Computed values

[DFT (r2SCAN)] F6Li2MnZn in R-3, no. 148: E_form = -2.89 eV/atom
[DFT (r2SCAN)] ordered SnTe0.875Se0.125 in R3m, no. 160: E_form = -0.28 eV/atom
[DFT (r2SCAN)] ThMg in P4/nmm: E_form = 0.03 eV/atom
[r2SCAN+U] CaFeNa3O4 in P-1, no. 2: E_form = -2.01 eV/atom
[HSE06+D3] InSbSe3 in Pnma, no. 62: E_form = -0.47 eV/atom
[r2SCAN+rVV10] PbSnTeSe in R3m: E_form = -0.46 eV/atom
[DFT (r2SCAN)] Cu2MgSiSeS3 in Pmn21: E_form = -0.79 eV/atom
[r2SCAN+rVV10] BiSb3Te6 in Pm, no. 6: E_form = -0.17 eV/atom